Simulation summary

Compound & Case & Theory & Remark & Result \\
\hline
α-cristobalite SiO2(101) with 4.9 single silanols per nm² & O atom (in Cl2HOSi; bonded to H and Si; accepting an H bond from O, donating an H bond to O) of the adsorbed product of the step O-SiCl3* + H2O → O-SiCl2(OH)* + HCl (earlier: SiCl4 binds at O-H and loses Cl as HCl), coverage 0.61 per nm² & PBEsol ΔSCF on r2SCAN+rVV10 geometries & its lab check passed, but had no case like this; the product may have lower forms & O 1s BE (vs. E_vac of the adsorbate-free surface, one-point calibration to experiment) 538.50 eV; XPS chemical shift of O 1s from the substrate component 0.56 eV \\
(1̄11)-oriented monoclinic HfO₂ after surface hydroxylation (2.3 × 10¹⁴ terminal and 2.3 × 10¹⁴ bridging OH groups/cm²) & surface O atom (bonded to H and Hf, and to Hf of the adsorbate; 0.1 Å above the adsorbate-free surface's top heavy atom) beside the adsorbed product of the step O-H* + HfBr4 → O-HfBr3* + HBr, coverage = 0.76/nm2 & PBEsol ΔSCF on r2SCAN+rVV10 geometries & its lab check passed, but had no case like this; the product may have lower forms & O 1s BE (vs. E_vac of the adsorbate-free surface, one-point calibration to experiment) 537.13 eV; XPS chemical shift of O 1s from the substrate component 1.79 eV \\
bare α-Al2O3(0001) & surface O atom (bonded to 2 Al, and to Ta of the adsorbate; 0.3 Å above the adsorbate-free surface's top heavy atom) beside reacted Ta(NMe2)5 (split into C8H24N4Ta (on Al and O) and C2H6N (on Al)), coverage 0.73 per nm² & r2SCAN ΔSCF on r2SCAN+rVV10 geometries & its lab check passed, but had no case like this; other products may be lower & O 1s BE (vs. E_vac of the adsorbate-free surface, one-point calibration to experiment) 535.82 eV; XPS chemical shift of O 1s from the substrate component 0.49 eV; O 1s XPS shift due to initial-state effects, measured from the substrate's own peak 0.93 eV; final-state (screening) contribution to the O 1s binding energy shift from the substrate line -0.44 eV \\